DFT results

r2SCAN gives Co17Zr2 (10-14) (#166) a surface energy of 2.47 J/m².
r2SCAN predicts that the (100) surface of Ag24Sb7NS32 (Cm) has a surface energy of 0.18 J/m².
r2SCAN+rVV10 gives the (10-12) surface of ZnHfN2 (P3m1) a surface energy of 1.77 J/m².
r2SCAN gives CdInPSe (01-15) (#160) (remark: may be polar) a surface energy of 0.73 J/m².
r2SCAN predicts that the (111) surface of Zr2IrZn (Fm-3m) has a surface energy of 1.38 J/m².
r2SCAN predicts that Ge3Ni2Y3 (041) (#63) (no spin) has a surface energy of 1.19 J/m².
r2SCAN predicts that the (13-3) surface of Mg2CdTe3 (Cc) has a surface energy of 0.35 J/m².
r2SCAN gives the (111) surface of Zr4Re2N (Fd-3m) a surface energy of 2.25 J/m².
r2SCAN+rVV10 predicts that C4S6 (11-2) (#14) has a surface energy of 0.21 J/m².
r2SCAN+rVV10 predicts that HgNa2SnTe4 (131) (#82) (remark: perhaps lowered by a distortion) has a surface energy of 0.32 J/m².
r2SCAN+rVV10 gives Ge5Te6 (0001) (#166) a surface energy of 0.18 J/m².
r2SCAN gives pyrite-type zinc diselenide (100) a surface energy of 0.26 J/m².
r2SCAN predicts that CoLaSb2 (101) (#129) has a surface energy of 0.79 J/m².
r2SCAN gives the (110) surface of CsPt4Ge4 (I4/m) a surface energy of 0.67 J/m².
r2SCAN gives CeGaRh (010) (#62) a surface energy of 1.17 J/m².
r2SCAN+rVV10 gives the (110) surface of Ga7AlSb8 (F-43m) a surface energy of 0.70 J/m².
r2SCAN predicts that the (011) surface of Mg11Mn2O13 (Immm) (remark: may be polar) has a surface energy of 1.22 J/m².
r2SCAN predicts that the (010) surface of SrCaTi2O6 (Pmc21) has a surface energy of 1.08 J/m².
r2SCAN+rVV10 gives the (201) surface of In4Se3S2 (C2/m) a surface energy of 0.36 J/m².
r2SCAN+rVV10 gives Au2BiCa2 (111) (#65) a surface energy of 0.81 J/m².
r2SCAN predicts that orthorhombic cesium molybdate (010) has a surface energy of 0.24 J/m².
PBEsol gives La3OTi (111) (#221) a surface energy of 1.07 J/m².
r2SCAN predicts that O7Pb2Y2 (111) (#227) (remark: may be polar) has a surface energy of 1.03 J/m².
r2SCAN+rVV10 gives the (0001) surface of BiIr2O6 (P-31m) (remark: may be polar) a surface energy of 0.95 J/m².